## rhombohedral MnNaPO4 (R-3)
r2SCAN+U results
density: 3.11 g/cc
expt.: MnNaPO4 (natrophilite, olivine type, Pnma): density 3.47 g/cm³ (calculated from X-ray cell)

## rhombohedral MnSb2Te4 (R-3m)
r2SCAN+rVV10 results
density: 6.29 g/cc
energy relative to the most stable decomposition products: 7 meV atom⁻¹
energy of cohesion: 2.97 eV per atom

## monoclinic Th2PbO5 (C2/m)
r2SCAN+rVV10 results
density: 9.64 g/cc
energy relative to the most stable decomposition products: 87 meV atom⁻¹
energy of cohesion: 7.17 eV per atom

## triclinic SrSiB2O6 (P1)
r²SCAN results
density: 3.75 g/cc
energy relative to the most stable decomposition products: 59 meV atom⁻¹
energy of cohesion: 6.50 eV per atom

## monoclinic AuMgLiC4 (C2)
r²SCAN results
density: 4.05 g/cc
energy relative to the most stable decomposition products: 525 meV atom⁻¹
energy of cohesion: 5.00 eV per atom

## BaCrCl4 (I4/mcm)
r2SCAN+U+rVV10 results
density: 3.27 g/cc
energy relative to the most stable decomposition products: 40 meV atom⁻¹

## tetragonal Be2Mn2RbAs3 (P4mm)
r2SCAN+rVV10 results
density: 4.57 g/cc
energy of cohesion: 3.51 eV per atom

## tetragonal ZnCuO2 (P-4m2)
r²SCAN results
density: 5.88 g/cc